First-principles data

PBE+D3(BJ) run on MoSSe (space group P6̄m2, no. 187) finished: density = 6.212 g/cm³, mean distance to the nearest neighbour = 2.464 Å, lattice constant a = 3.210 Å, lattice constant c = 12.40 Å, mean distance from the Mo site to its 6 nearest neighbours = 2.464 Å
rev-vdW-DF2 run on YScGa₄N₆ (space group Cm, no. 8), +2.4% biaxial strain in the (001) plane, other dimensions held finished: mean electron effective mass = 0.39 electron masses
DFT-PBE run on TeO3 (space group R-3c), +3.38% shear strain between [0001] and [11-20] finished: lowest optical phonon at the zone centre (negative if imaginary) = 171.7 cm⁻¹
DFT-PBE run on HfMoN2 (space group P-6m2), -1.5% biaxial strain in the (0001) plane (remark: without LO-TO splitting) finished: highest zone-center phonon frequency = 635 cm⁻¹
DFT-r2SCAN run on NaLaZr₂O₆ (space group Imm2, no. 44) finished: volume = 13.5 Å³ per atom
MACE-MPA-0 (machine-learned potential) run on ZrSn₃S₈ (space group R3̄m, no. 166) finished: formation energy = -0.65 eV per atom
DFT (LDA) run on RbTi₂PCl₆ (space group P4/mmm, no. 123), on the lattice of RbZr2PCl6 finished: density of states within about 0.2 eV of the Fermi level = 1.637 states/eV per atom, spin polarisation near the Fermi level = 30.45 %, largest spin moment on one atom = 1.203 μB
DFT (LDA) run on WRu (space group P4/mmm, no. 123) finished: density of states within about 0.2 eV of the Fermi level = 0.934 states/eV per atom, mean Fermi velocity = 6.403 10⁵ m/s